DFT results

At the HSE level, a neutral vacancy on the lanthanum sublattice in CuLa2Pd2 (space group Immm) (supercell size: 40 atoms) shows a N(E) within ~0.4 eV of E_F of 0.578 states/eV per atom.
According to BEEF-vdW, CsCl-type RhIn (space group Pm-3m) has a N(E) within ~0.4 eV of E_F of 0.522 states/eV per atom.